First-principles data

According to ωB97M-V//ωB97X-D3(BJ), gaseous PbOCl2 (name: dichlorooxolead) (remark: not checked against measurements) has a vertical ionization energy of 10.22 eV, an adiabatic ionization energy of 9.83 eV, a vertical electron affinity EA_v of 2.50 eV and an adiabatic EA of 4.08 eV.
At the r2SCAN-D4//ωB97X-D3(BJ) level, gaseous Rh(EtCp)(C2H4)2 (name: (ethylcyclopentadienyl)bis(ethylene)rhodium) (remark: not checked against measurements) shows a vertical ionization energy of 7.09 eV and an adiabatic ionization energy of 6.67 eV.
According to ωB97M-V//ωB97X-D3(BJ), gaseous V(NH2)4 (name: tetraamidovanadium) (remark: not checked against measurements; unsure, as CCSD(T) disagrees) has a vertical ionization energy of 7.75 eV, an adiabatic ionization energy of 7.05 eV and a vertical detachment energy (VDE) of the anion of 1.44 eV.
At the r2SCAN-D4//ωB97X-D3(BJ) level, gaseous YH(NHMe)2 (name: hydridobis(methylamido)yttrium) (remark: not checked against measurements) shows a vertical ionization energy of 7.59 eV, an adiabatic ionization energy of 7.32 eV, an adiabatic EA of 0.48 eV and a vertical detachment energy (VDE) of the anion of 0.73 eV.